Simulation summary

## Co2NiSi6(100) slab [I4/mmm], t_film = 3.8 Å
DFT-LDA results
remark: doubtful: it includes the strain energy of another functional's geometry
surface energy: 1.93 J/m^2

## AgAlTe2 [I-42d], Sn substituting for Al, 10% Sn
GGA-PBE results
remark: doubtful: the moment doesn't fit the electron count, so bands are partly filled on this k-mesh
total spin moment per cell: 0.749 μB
largest atomic spin magnetic moment: 0.099 μB

## Nb2CN [P4/mmm]
MACE-MPA-0 (machine-learned potential) results
remark: doubtful: the cell and its end members may not have kept one structure
E_mix (ref. NbC and NbN, both Fm-3m): -3.464 meV atom⁻¹

## Ag2CuAl2 [Immm]
PET-MAD-S 1.6 (machine-learned potential) results
formation energy from the elements: 0.01 eV per atom

## α-titanium [P6_3/mmc], neutral V_Ti defect, supercell size: 36 atoms, reference: pure elements
GFN1-xTB (tight binding) results
E_form: 0.51 eV
lab value: Ti (P63/mmc): vacancy formation energy 1.27 eV

## indium(III) arsenide, slab cut parallel to the (110) plane, thickness ≈ 11 Å, Sb substituted for the outermost As
GGA-PBE results
EA: 4.12 eV

## Al2NP(11-20) slab [R-3m], t_film = 6.3 Å
r²SCAN results
calculated bandgap: 0.00 eV

## Fe3Sn [P63/mmc], (0001) surface, 4.3 Å film
MACE-MPA-0 (machine-learned potential) results
surface energy: 1.28 J/m^2

## antifluorite sodium sulphide(110) slab, t_film = 7.0 Å
GGA-PBE results
E_vac − E_VBM: 4.45 eV

## HfZrTi2Si4 [P-1], Ge_Si defect (next to 1 Hf, 2 Si, 4 Ti and 2 Zr), 1/16 substitution
r²SCAN results
substitution energy: 0.29 eV

## Cs2FI [P4/mbm]
PET-MAD-S 1.6 (machine-learned potential) results
bulk modulus: 12 GPa

## TiCoPtAl [Pmmm]
PET-OMat-S (machine-learned potential) results
bulk modulus: 173 GPa

## WMoS4 [Pmmn], free-standing 2D crystal, thickness 1 layer
DFT-LDA results
E_vac − E_VBM: 6.00 eV

## B20 MnSi [P213], (001) surface, 4.5 Å film
WC results
magnetic moment: 1.06 Bohr magnetons per atom

## wolframite-type scandium tantalate(010) slab, t_film = 11.4 Å
HSEsol results
EA: 2.58 eV

## CdI2-type tin(IV) selenide, free-standing 2D crystal, thickness 1 layer
RPBE results
E_vac − E_VBM: 5.89 eV